First-principles data

At the r2SCAN ΔSCF on r2SCAN+rVV10 geometries level, a surface Si atom (bonded to 3 N, and to C of the adsorbate; 0.2 Å below the adsorbate-free surface's top heavy atom; one of 3 alike) beside reacted AlEt3 (split into Al (on N) and 3 × C2H5 (on Si)) on bare β-Si3N4(0001) (coverage 0.67 per nm²) (remark: its lab check passed, but had no case like this; the surface is metastable, as it has a lower form; other products may be lower) shows a Si 2p3/2 BE (vs. E$_{vac}$ of the adsorbate-free surface, one-point calibration to experiment) of 106.96 eV, a Si 2p3/2 BE shift from the substrate signal of 0.15 eV, a Si 2p3/2 BE shift from the substrate line (initial-state part only) of 0.18 eV and a final-state (screening) contribution to the Si 2p3/2 binding energy shift from the substrate line of -0.03 eV.